BaSrHgSn (P4/nmm), carriers: holes; PBEsol, with HSE06's band energies; magnitude of the Seebeck coefficient at a hole concentration of 10¹⁸ cm⁻³ in that model: 440 μV/K; valence-band DOS mass m*_DOS based on HSE06 band energies: 0.87 mₑ
Ca3ThTl2Pb6 (P-3m1); r²SCAN+rVV10; energy above the lowest-energy combination of other phases: 123 meV per atom